Crystal	Symmetry	Method	Result
C24H18N4O6PdS2	P-1, triclinic	r2SCAN + spin-orbit coupling	SOC-induced valence-band spin splitting 0.00 meV; valence-band linear Rashba/Dresselhaus spin-splitting coefficient 0.00 eV Å; conduction-band spin splitting Δc 0.00 meV; conduction band spin splitting parameter αc 0.00 eV Å
Bi2CdO2Se2	P4_2/nmc, tetragonal	r2SCAN + spin-orbit coupling	SOC-induced valence-band spin splitting 0.00 meV; valence-band linear Rashba/Dresselhaus spin-splitting coefficient 0.00 eV Å; conduction-band spin splitting Δc 0.00 meV; conduction band spin splitting parameter αc 0.00 eV Å
AuGaSe2	I-42m, tetragonal	r2SCAN + spin-orbit coupling	SOC-induced valence-band spin splitting 100 meV; valence-band linear Rashba/Dresselhaus spin-splitting coefficient 0.49 eV Å; conduction-band spin splitting Δc 0.00 meV; conduction band spin splitting parameter αc 0.15 eV Å
Na4ZnPd3O8	C2/m	r2SCAN + spin-orbit coupling	SOC-induced valence-band spin splitting 0.00 meV; valence-band linear Rashba/Dresselhaus spin-splitting coefficient 0.00 eV Å; conduction-band spin splitting Δc 0.00 meV; conduction band spin splitting parameter αc 0.00 eV Å
Fr2LiLaI6	Fm-3m	r2SCAN + spin-orbit coupling	SOC-induced valence-band spin splitting 0.00 meV; valence-band linear Rashba/Dresselhaus spin-splitting coefficient 0.00 eV Å; conduction-band spin splitting Δc 0.00 meV; conduction band spin splitting parameter αc 0.00 eV Å
Rb5AuO2Te	P4/mmm, tetragonal	r2SCAN + spin-orbit coupling	SOC-induced valence-band spin splitting 0.00 meV; valence-band linear Rashba/Dresselhaus spin-splitting coefficient 0.00 eV Å; conduction-band spin splitting Δc 0.00 meV; conduction band spin splitting parameter αc 0.00 eV Å
Ca2PbSe3	Immm, orthorhombic	r2SCAN + spin-orbit coupling	SOC-induced valence-band spin splitting 0.00 meV; valence-band linear Rashba/Dresselhaus spin-splitting coefficient 0.00 eV Å; conduction-band spin splitting Δc 0.00 meV; conduction band spin splitting parameter αc 0.00 eV Å
Ba5(BO3)3Br	C222_1, orthorhombic	r2SCAN + spin-orbit coupling	SOC-induced valence-band spin splitting 0.00 meV; conduction-band spin splitting Δc 0.00 meV
macedonite (lead titanate)	-	r2SCAN + spin-orbit coupling	SOC-induced valence-band spin splitting 13 meV; valence-band linear Rashba/Dresselhaus spin-splitting coefficient 0.39 eV Å; conduction-band spin splitting Δc 0.00 meV
RbLiZnTe2	I-4m2, tetragonal	r2SCAN + spin-orbit coupling	SOC-induced valence-band spin splitting 0.00 meV; valence-band linear Rashba/Dresselhaus spin-splitting coefficient 0.06 eV Å; conduction-band spin splitting Δc 0.00 meV; conduction band spin splitting parameter αc 0.21 eV Å
Ca2Bi10O17	Cm, monoclinic	r2SCAN + spin-orbit coupling	SOC-induced valence-band spin splitting 5 meV; conduction-band spin splitting Δc 12 meV; conduction band spin splitting parameter αc 0.25 eV Å
beta-LiAsSe2	-	r2SCAN + spin-orbit coupling	SOC-induced valence-band spin splitting 25 meV; conduction-band spin splitting Δc 20 meV
InAsS3	Cmc2_1, orthorhombic	r2SCAN + spin-orbit coupling	SOC-induced valence-band spin splitting 9 meV; conduction-band spin splitting Δc 15 meV; conduction band spin splitting parameter αc 0.19 eV Å
C3H5N7O7	Pc, monoclinic	r2SCAN + spin-orbit coupling	SOC-induced valence-band spin splitting 1 meV; conduction-band spin splitting Δc 0.00 meV
PbSbO(PO4)	P-1, triclinic	r2SCAN + spin-orbit coupling	SOC-induced valence-band spin splitting 0.00 meV; valence-band linear Rashba/Dresselhaus spin-splitting coefficient 0.00 eV Å; conduction-band spin splitting Δc 0.00 meV; conduction band spin splitting parameter αc 0.00 eV Å
K2TlRh3F12	R-3m, rhombohedral	r2SCAN + spin-orbit coupling	SOC-induced valence-band spin splitting 0.00 meV; valence-band linear Rashba/Dresselhaus spin-splitting coefficient 0.00 eV Å; conduction-band spin splitting Δc 0.00 meV; conduction band spin splitting parameter αc 0.00 eV Å
K3AgZr2Se6	C2/m, monoclinic	r2SCAN + spin-orbit coupling	SOC-induced valence-band spin splitting 0.00 meV; valence-band linear Rashba/Dresselhaus spin-splitting coefficient 0.00 eV Å; conduction-band spin splitting Δc 0.00 meV; conduction band spin splitting parameter αc 0.00 eV Å
Rb6I5Br	C2/m	r2SCAN + spin-orbit coupling	SOC-induced valence-band spin splitting 0.00 meV; valence-band linear Rashba/Dresselhaus spin-splitting coefficient 0.00 eV Å; conduction-band spin splitting Δc 0.00 meV; conduction band spin splitting parameter αc 0.00 eV Å
C16H13ClN2S	P-1, triclinic	r2SCAN + spin-orbit coupling	SOC-induced valence-band spin splitting 0.00 meV; valence-band linear Rashba/Dresselhaus spin-splitting coefficient 0.00 eV Å; conduction-band spin splitting Δc 0.00 meV; conduction band spin splitting parameter αc 0.00 eV Å
Rb2GeCl2F4	C2/m, monoclinic	r2SCAN + spin-orbit coupling	SOC-induced valence-band spin splitting 0.00 meV; valence-band linear Rashba/Dresselhaus spin-splitting coefficient 0.00 eV Å; conduction-band spin splitting Δc 0.00 meV; conduction band spin splitting parameter αc 0.00 eV Å
YPO4·2H2O	C2/c	r2SCAN + spin-orbit coupling	SOC-induced valence-band spin splitting 0.00 meV; valence-band linear Rashba/Dresselhaus spin-splitting coefficient 0.00 eV Å; conduction-band spin splitting Δc 0.00 meV; conduction band spin splitting parameter αc 0.00 eV Å
K4PbU3O12	Im-3m	r2SCAN + spin-orbit coupling	SOC-induced valence-band spin splitting 0.00 meV; valence-band linear Rashba/Dresselhaus spin-splitting coefficient 0.00 eV Å; conduction-band spin splitting Δc 0.00 meV; conduction band spin splitting parameter αc 0.00 eV Å
C14H11Cl3N4O2	P-1	r2SCAN + spin-orbit coupling	SOC-induced valence-band spin splitting 0.00 meV; valence-band linear Rashba/Dresselhaus spin-splitting coefficient 0.00 eV Å; conduction-band spin splitting Δc 0.00 meV; conduction band spin splitting parameter αc 0.00 eV Å
K2Ge3Te5	C2/m, monoclinic	r2SCAN + spin-orbit coupling	SOC-induced valence-band spin splitting 0.00 meV; valence-band linear Rashba/Dresselhaus spin-splitting coefficient 0.00 eV Å; conduction-band spin splitting Δc 0.00 meV; conduction band spin splitting parameter αc 0.00 eV Å
K2Ce2MgSe6	C2/m, monoclinic	r2SCAN + spin-orbit coupling	SOC-induced valence-band spin splitting 0.00 meV; valence-band linear Rashba/Dresselhaus spin-splitting coefficient 0.00 eV Å; conduction-band spin splitting Δc 0.00 meV; conduction band spin splitting parameter αc 0.00 eV Å
CsSrNbS4	P2_1/m, monoclinic	r2SCAN + spin-orbit coupling	SOC-induced valence-band spin splitting 0.00 meV; valence-band linear Rashba/Dresselhaus spin-splitting coefficient 0.00 eV Å; conduction-band spin splitting Δc 0.00 meV; conduction band spin splitting parameter αc 0.00 eV Å
CsBaSiO3(OH)	P2_1, monoclinic	r2SCAN + spin-orbit coupling	SOC-induced valence-band spin splitting 8 meV; conduction-band spin splitting Δc 0.00 meV
aravaipaite (Pb3AlF9·H2O)	P-1, triclinic	r2SCAN + spin-orbit coupling	SOC-induced valence-band spin splitting 0.00 meV; valence-band linear Rashba/Dresselhaus spin-splitting coefficient 0.00 eV Å; conduction-band spin splitting Δc 0.00 meV; conduction band spin splitting parameter αc 0.00 eV Å
NaLi2PO4	Pnma	r2SCAN + spin-orbit coupling	SOC-induced valence-band spin splitting 0.00 meV; valence-band linear Rashba/Dresselhaus spin-splitting coefficient 0.00 eV Å; conduction-band spin splitting Δc 0.00 meV; conduction band spin splitting parameter αc 0.00 eV Å
Cs2Rb2HgSb2	R-3m, rhombohedral	r2SCAN + spin-orbit coupling	SOC-induced valence-band spin splitting 0.00 meV; valence-band linear Rashba/Dresselhaus spin-splitting coefficient 0.00 eV Å; conduction-band spin splitting Δc 0.00 meV; conduction band spin splitting parameter αc 0.00 eV Å
K3GaH6	Cmc2_1, orthorhombic	r2SCAN + spin-orbit coupling	SOC-induced valence-band spin splitting 0.00 meV; conduction-band spin splitting Δc 0.00 meV
RbZn4As3	R-3m, rhombohedral	r2SCAN + spin-orbit coupling	SOC-induced valence-band spin splitting 0.00 meV; valence-band linear Rashba/Dresselhaus spin-splitting coefficient 0.00 eV Å; conduction-band spin splitting Δc 0.00 meV; conduction band spin splitting parameter αc 0.00 eV Å